Computed values

According to HSE06 on r2SCAN geometries, cubic BN (F-43m) with a 3.12% Ge fraction on the N sublattice (2.7×10²¹ cm⁻³) (ordered neutral dopants, r2SCAN lattice parameters of the pristine host, site symmetry 3m, spin-orbit coupling neglected) (remark: not checked against measurements; another form is close in energy, and other methods may prefer it; other states lie between the host-like edges) has a calculated doping-induced change in the separation of the host-like conduction and valence band edges of 0.433 eV and a calculated doped-supercell band gap (filled to empty bands, sampled k-points) of 1.198 eV. At the DFT-r2SCAN level, ZnSe:As (F-43m, [As] = 1.4×10²¹ cm⁻³, 6.25% of the Se sublattice) (periodic dopants in the neutral charge state, lattice vectors of the r2SCAN-relaxed undoped host, spin-orbit effects omitted) (remark: the same calculation in HSE06 missed its lab check) shows a calculated doping-induced change in the separation of the host-like conduction and valence band edges of -0.139 eV. At the LAK on r2SCAN geometries level, indium-doped 4H-SiC (P6_3mc) with [In_C] = 3.8×10²⁰ cm⁻³ (0.781% of that sublattice) (neutral dopants periodically arranged on hexagonal sites (4 Si neighbors, symmetry 3m), undoped lattice constants from r2SCAN, SOC omitted) (remark: not checked against measurements; another form is close in energy, and other methods may prefer it) shows a calculated doping-induced change in the separation of the host-like conduction and valence band edges of 0.030 eV. According to HSE06 on r2SCAN geometries, anatase TiO2 (I41/amd) with F at 3.12% of the O positions and a dopant density of 1.8 × 10²¹ /cm³ (periodic dopants in the neutral charge state, lattice vectors of the r2SCAN-relaxed undoped host, spin-orbit effects omitted) (remark: this method missed its lab check) has a calculated doping-induced change in the separation of the host-like conduction and valence band edges of -0.005 eV. At the TASK on r2SCAN geometries level, crystalline silicon (Fd-3m) doped to 1.5×10²¹ cm⁻³ with substitutional titanium (3.12 atomic percent) (periodic dopants in the neutral charge state, lattice vectors of the r2SCAN-relaxed undoped host, spin-orbit effects omitted) (remark: the same calculation in HSE06 missed its lab check; other states lie between the host-like edges) shows a calculated doping-induced change in the separation of the host-like conduction and valence band edges of 0.016 eV. At the DFT-r2SCAN level, GaSb (F-43m) with Se replacing 1.56% of the Sb atoms (2.7×10²⁰ cm⁻³) (neutral dopants in a periodic supercell, lattice constants fixed at the undoped r2SCAN+rVV10 values, without SOC) (remark: the same calculation in HSE06 missed its lab check) shows a calculated doping-induced change in the separation of the host-like conduction and valence band edges of -0.203 eV. According to TASK on r2SCAN geometries, BAs:Si (F-43m, [Si] = 1.1×10²¹ cm⁻³, 3.12% of the As sublattice) (periodic dopants in the neutral charge state, lattice vectors of the r2SCAN-relaxed undoped host, spin-orbit effects omitted) (remark: the same calculation in HSE06 missed its lab check) has a calculated doping-induced change in the separation of the host-like conduction and valence band edges of -0.056 eV. According to LAK on r2SCAN geometries, AlAs (F-43m) with Mg replacing 3.12% of the Al atoms (6.8×10²⁰ cm⁻³) (periodic dopants in the neutral charge state, lattice vectors of the r2SCAN-relaxed undoped host, spin-orbit effects omitted) (remark: the same calculation in HSE06 missed its lab check) has a calculated doping-induced change in the separation of the host-like conduction and valence band edges of -0.031 eV. According to TASK on r2SCAN geometries, Pb-doped Si3Ge (P-4m2, 1.5×10²¹ cm⁻³, 12.5% of Ge sites substituted) (ordered alloy, neutral dopants in a periodic supercell, undoped r2SCAN lattice parameters, without SOC) (remark: the same calculation in HSE06 missed its lab check) has a calculated doping-induced change in the separation of the host-like conduction and valence band edges of -0.241 eV. According to TASK on r2SCAN geometries, AlSb (F-43m) with O replacing 3.12% of the Sb atoms (5.4×10²⁰ cm⁻³) (periodic neutral dopants, r2SCAN+rVV10 lattice of the undoped material, dopant site symmetry 3m, SOC not included) (remark: not checked against measurements; other states lie between the host-like edges) has a calculated doping-induced change in the separation of the host-like conduction and valence band edges of 0.043 eV. According to TASK on r2SCAN geometries, α-Ga2O3 (R-3c) with a 3.12% Nb fraction on the Ga sublattice (1.3×10²¹ cm⁻³) (periodic dopants in the neutral charge state, lattice vectors of the r2SCAN-relaxed undoped host, spin-orbit effects omitted) (remark: the same calculation in HSE06 missed its lab check; other states lie between the host-like edges) has a calculated doping-induced change in the separation of the host-like conduction and valence band edges of 0.135 eV. According to HSE06 on r2SCAN geometries, rutile GeO2 (P42/mnm) with H on 2.08% of the O sites (1.5×10²¹ cm⁻³) (periodic array of neutral dopants, at the undoped r2SCAN lattice, no spin-orbit coupling) (remark: this method missed its lab check) has a calculated doping-induced change in the separation of the host-like conduction and valence band edges of 0.184 eV. At the TASK on r2SCAN geometries level, hexagonal SiC (4H, P6₃mc) with 1.3×10²¹ Ti atoms/cm³ occupying 2.78% of the Si positions (periodic neutral impurity centers of 3m symmetry, pseudo-cubic site with a first shell of 4 C, pristine r2SCAN lattice vectors, non-SOC calculation) (remark: the same calculation in HSE06 missed its lab check; another form is close in energy, and other methods may prefer it; other states lie between the host-like edges) shows a calculated doping-induced change in the separation of the host-like conduction and valence band edges of 0.009 eV. According to TASK on r2SCAN geometries, GaAlAs2 (P-4m2) with C on 12.5% of the Al sites (1.4×10²¹ cm⁻³) (ordered alloy, periodic array of neutral dopants, at the undoped r2SCAN lattice, no spin-orbit coupling) (remark: not checked against measurements) has a calculated doping-induced change in the separation of the host-like conduction and valence band edges of -0.148 eV. According to LAK on r2SCAN geometries, sulfur-doped 3C-SiC (F-43m) with [S_Si] = 7.6×10²⁰ cm⁻³ (1.56% of that sublattice) (ordered neutral dopants, r2SCAN lattice parameters of the pristine host, site symmetry -43m, spin-orbit coupling neglected) (remark: the same calculation in HSE06 missed its lab check; another form is close in energy, and other methods may prefer it) has a calculated doping-induced change in the separation of the host-like conduction and valence band edges of -0.107 eV. According to HSE06 on r2SCAN geometries, P-4m2 GaAlAs2 with 6.8×10²⁰ Si atoms/cm³ occupying 6.25% of the Ga positions (ordered alloy, neutral dopants in a periodic supercell, undoped r2SCAN lattice parameters, without SOC) (remark: this method missed its lab check) has a calculated doping-induced change in the separation of the host-like conduction and valence band edges of -0.088 eV. At the DFT-r2SCAN level, GaP:O (F-43m, [O] = 1.5×10²¹ cm⁻³, 6.25% of the P sublattice) (periodic dopants in the neutral charge state, lattice vectors of the r2SCAN-relaxed undoped host, spin-orbit effects omitted) (remark: not checked against measurements) shows a calculated doping-induced change in the separation of the host-like conduction and valence band edges of 0.248 eV. According to LAK on r2SCAN geometries, GaAlAs2 (P-4m2) with O on 1.56% of the As sites (3.4×10²⁰ cm⁻³) (ordered alloy, periodic array of neutral dopants, at the undoped r2SCAN lattice, site symmetry mm2, no spin-orbit coupling) (remark: not checked against measurements; another form is close in energy, and other methods may prefer it; other states lie between the host-like edges) has a calculated doping-induced change in the separation of the host-like conduction and valence band edges of 0.092 eV. At the LAK on r2SCAN geometries level, AlAs (F-43m) with Ge replacing 3.12% of the As atoms (6.8×10²⁰ cm⁻³) (periodic dopants in the neutral charge state, lattice vectors of the r2SCAN-relaxed undoped host, spin-orbit effects omitted) (remark: the same calculation in HSE06 missed its lab check) shows a calculated doping-induced change in the separation of the host-like conduction and valence band edges of -0.157 eV. At the HSE06 on r2SCAN geometries level, 3C-SiC (F-43m) with Se on 3.12% of the Si sites (1.5×10²¹ cm⁻³) (periodic array of neutral dopants, at the undoped r2SCAN lattice, site symmetry -43m, no spin-orbit coupling) (remark: this method missed its lab check; another form is close in energy, and other methods may prefer it) shows a calculated doping-induced change in the separation of the host-like conduction and valence band edges of -0.113 eV. At the DFT-r2SCAN level, P-4m2 Si3Ge with 7.5×10²⁰ Pb atoms/cm³ occupying 2.08% of the Si positions (ordered alloy, neutral dopant supercell, mm2 site bonded to 2 Si and 2 Ge, cell not relaxed after doping (undoped r2SCAN lattice), no spin-orbit) (remark: the same calculation in HSE06 missed its lab check; another form is close in energy, and other methods may prefer it) shows a calculated doping-induced change in the separation of the host-like conduction and valence band edges of -0.041 eV. According to TASK on r2SCAN geometries, ZnTe (F-43m) with Br replacing 1.56% of the Te atoms (2.8×10²⁰ cm⁻³) (neutral dopants in a periodic supercell, lattice constants fixed at the undoped r2SCAN+rVV10 values, without SOC) (remark: the same calculation in HSE06 missed its lab check) has a calculated doping-induced change in the separation of the host-like conduction and valence band edges of -0.133 eV. According to TASK on r2SCAN geometries, α-Ga2O3 (R-3c) doped with H on 1.04% of the O sites (6.5×10²⁰ cm⁻³) (periodic dopants in the neutral charge state, lattice vectors of the r2SCAN-relaxed undoped host, spin-orbit effects omitted) (remark: the same calculation in HSE06 missed its lab check) has a calculated doping-induced change in the separation of the host-like conduction and valence band edges of 0.066 eV. According to LAK on r2SCAN+rVV10 geometries, 2H-WSe2 (P63/mmc) with O on 6.25% of the Se sites (2.0×10²¹ cm⁻³) (bulk layered crystal, periodic array of neutral dopants, at the undoped r2SCAN+rVV10 lattice, no spin-orbit coupling) (remark: the same calculation in HSE06 missed its lab check; other states lie between the host-like edges) has a calculated doping-induced change in the separation of the host-like conduction and valence band edges of -0.044 eV.